Calculated properties

1. CuAlSnSe4 [I-4], Sb on Sn's site: r2SCAN+rVV10 with HSE06 band edges N_unpaired (q = +1) 0.00, N_unpaired (q = 0) 1, N_unpaired (q = -1) 0.00
2. Sc₂RuAl₃ [P6₃/mmc], isolated Sr impurity: r²SCAN (remark: it replaces Sc; with a chemical potential of -0.72 eV for the replaced atom) enthalpy of solution from the pure element 1.23 eV
3. ferroelectric orthorhombic hafnium oxide, interstitial argon atom (Arᵢ), in the growth environment that most promotes this defect: r2SCAN with HSE06 band edges defect formation enthalpy with the Fermi energy at midgap 7.22 eV
4. Cd5OS4 [I-4m2], Co on Cd's site, site 4e at 0 0 0.22: r2SCAN with HSE06 band edges (remark: further charges may be stable) (+/0) thermodynamic transition level above the valence band edge 0.96 eV, donor ionization energy (+/0) 0.78 eV